DFT results

Within HSE06 ΔSCF on r2SCAN+rVV10 geometries, a C atom (in C5H5Mn; bonded to H, 2 C and Mn; one of 5 alike) of the adsorbed product of the step O-H* + MnCp2 → O-Mn(C5H5)* + CpH on α-cristobalite SiO2(101) with 4.9 single silanols per nm² (coverage 0.61 per nm²) (remark: not checked against measurements; the product may have lower forms) is found to have a C 1s core-level shift with respect to C bound to 4 H atoms in gaseous CH₄ of -1.08 eV. a bilayer of PtSSe (Se-Pt-S from the bottom) on H-MoTe2 in AbA BaC stacking (sites lettered from the bottom, anions in capitals, strained to a common lattice) was studied in LDA (remark: not checked against measurements), where its valence band edge referenced to the upper vacuum level equals -5.984 eV and its EC − E_vac,top equals -5.120 eV. An O atom (bonded to 1 Ga and 3 Zn; 2.76 Å from the defect) at interstitial H (charge +1; as a hydroxyl; nearest metals Ga at 2.4 Å, Zn at 2.5 Å, Zn at 2.6 Å, Zn at 2.8 Å and Ga at 2.9 Å) in a-GaZnO (Ga:Zn = 1:2) was studied in HSE06 on r2SCAN geometries (remark: such values missed their lab check; a learned potential made the glass; includes a lasting rearrangement of the glass), where its ¹⁷O quadrupole coupling constant (C_Q) equals -3.29 MHz. Fe_Ti in anatase titanium dioxide (I4₁/amd, no. 141) (net spin 3 μB at charge +1 and 4 μB at charge 0) was studied in HSE06 + one-dimensional multiphonon theory (remark: the same atoms are lower as another defect; the host also self-traps holes; such values missed their lab check badly, and real capture can be far faster), where its direct multiphonon-emission cross section for valence-band hole capture at 300 K, q = 0 equals 1.1e-16 cm², its direct multiphonon-emission cross section for valence-band hole capture at 150 K, q = 0 equals 1.6e-16 cm², its direct multiphonon-emission cross section for valence-band hole capture at 450 K, q = 0 equals 8.1e-17 cm², its Cp (300 K, direct multiphonon capture, defect charge q = 0 before capture) equals 1e-09 cm³/s and its Ea of the hole-capture cross-section σp(T) around 300 K (initial charge state q = 0) equals -0.02 eV. An O atom (neighbours Zn at 2.00 Å (which has 4 O), In at 2.11 Å (5 O), In at 2.19 Å (6 O), In at 2.41 Å (5 O); 3.24 Å from the defect) at an O vacancy (charge 0; the missing O was bonded to 3 In; nearest metals In at 1.7 Å, In at 1.8 Å, In at 2.1 Å, In at 3.5 Å and In at 3.8 Å) in amorphous In-Zn oxide (In:Zn = 5:1) was studied in r²SCAN (remark: not checked against measurements; a learned potential made the glass; it may ionize in a larger cell; with the core hole its sign may differ), where its O 1s XPS binding energy shift (initial-state approximation) referenced to the mean of all O sites in the defect-free film equals 0.25 eV and its defect-induced initial-state shift in the O 1s binding energy of the same atom equals 0.28 eV. Within r²SCAN, Pt diffusion via vacancies in titanium disilicide (TiSi₂) (Cmcm, no. 63) (on Si's site, paired with a vacancy of Si, axes a < c < b) is found to have a QTAIM (Bader) net atomic charge of Pt at the saddle point of -1.14 e, a m_Pt at the TS of 0 μB, a relaxation volume at the saddle point of -1.9 Å3, a shortest Pt–Si separation in the transition-state geometry of 2.59 Å and a shortest Pt–Ti separation in the transition-state geometry of 2.61 Å. Within LAK on r2SCAN geometries, a Zn atom (neighbours O at 1.98, 2.01, 2.09 and 2.28 Å; H at 1.74 Å; nearest metal Ga at 3.19 Å; 1.74 Å from the defect) at an O vacancy with one H 2.8 Å away (charge 0; as H on metal; the missing O was bonded to 1 In, 1 Ga and 2 Zn; the metals nearest to the vacant site are Ga at 2.0 Å, In at 2.0 Å, Zn at 2.2 Å, Zn at 2.5 Å and In at 3.6 Å) in a-InGaZnO (In:Ga:Zn = 3:2:1) (remark: not checked against measurements; a learned potential made the glass; it may ionize in a larger cell; the isotropic part lacks core polarization; this form is never the stable one in HSE06) is found to have an a_iso(⁶⁷Zn) of -20.4 MHz, a smallest-magnitude ⁶⁷Zn A-tensor principal component of -17.6 MHz, a ⁶⁷Zn hyperfine principal value (intermediate in magnitude) of -20.2 MHz and a ⁶⁷Zn hyperfine principal value (largest in magnitude) of -23.3 MHz. Within ωB97M-V/SMD//B3LYP-D4, H₂SO₄-mediated Ga–As bond scission in the GaAs model cluster Ga(OH)₂(H₂O)-AsH₂ in water (3 further explicit waters, etchant at 1 mol/L, its parts already together, a path on which the metal first binds the new group) (remark: this method missed its lab check; includes the metal's uptake of water; the metal may hold too few waters) is found to have a ΔG_rel of the first intermediate vs. separated reactants, bond still intact, metal without any new group except water, 25 °C of -18.5 kJ mol⁻¹.